{"formula": "Ge(100)-(2×1), with one OH and one H on each dimer, and every OH on the same side of the row", "case": "F atom (in ClF, which has no bond to the surface; bonded to Cl; accepting an H bond from O) of reacted ClF3 (split into ClF (with no bond to the surface) and 2 × F (on Ge)), coverage 0.78 per nm²", "xc": "r2SCAN+rVV10", "remark": "other products may be lower", "F–Cl bond length [Å]": 1.68, "H···A distance as acceptor A in O–H···A [Å]": 1.95, "height z (z = 0 at the top heavy atom of the adsorbate-free surface) [Å]": 1.8}